Calculated properties

Crystal	Space group	Method	Result
ordered CdSe0.5Te0.5	P3m1, trigonal	GGA-PBE	ρ 5.429 g/cm3; mean distance to the closest neighbouring atom 2.734 Å; a-axis length 4.532 Å; c-axis lattice parameter 7.419 Å; mean bond length between the Cd site and its 4 nearest neighbours 2.780 Å
GeIn2S2Te2	I-4m2, tetragonal	GGA-PBEsol	ρ 5.943 g/cm3; mean distance to the closest neighbouring atom 2.661 Å; a-axis length 5.830 Å; c-axis lattice parameter 10.22 Å; mean bond length between the In site and its 6 nearest neighbours 2.854 Å